baddeleyite-type hafnium(IV) oxide, Cu atom occupying a Hf lattice site (CuHf), charge 0, spin 1/2, about C1 symmetry, nucleus: Hf with 7 O at 2.06 to 2.16 Å, 2.06 Å from the atom with the most spin; DFT-HSE06 (remark: hardly checked against measurements for such a metal; a lower, rearranged state exists; the isotropic part lacks core polarization); A_iso(¹⁷⁷Hf) -23.9 MHz; dipolar ¹⁷⁷Hf hyperfine coupling constant T (A∥ = a_iso + 2T) 0.66 MHz
hafnium zirconate (Pc), defect pair of a C atom occupying an O lattice site and an O-site vacancy (CO–VO), polar orthorhombic phase, Hf and Zr in alternate (001) planes, charge -1, spin 1/2, on the O site with 1 Hf and 2 Zr at a mean 2.11 Å and the O site with 2 Hf and 2 Zr at a mean 2.19 Å, about C1 symmetry, nucleus: Hf with 6 O at 2.09 to 2.29 Å and 1 C at 2.15 Å, 6.14 Å from the atom with the most spin; r2SCAN on HSE06 geometries (remark: this charge is never the stable one; the isotropic part lacks core polarization); A_iso(¹⁷⁷Hf) 42.0 MHz; dipolar ¹⁷⁷Hf hyperfine coupling constant T (A∥ = a_iso + 2T) 1.46 MHz